DFT results

MnCo2Al, (110) film, about 10 Å thick, with Si for the outermost Al | DFT-HSE06 (remark: doubtful) | WF: 4.6 eV
TaSn2S6 in C2/m, sheet, 2 layers | HSE06+D3(BJ) (remark: doubtful) | WF: 5.5 eV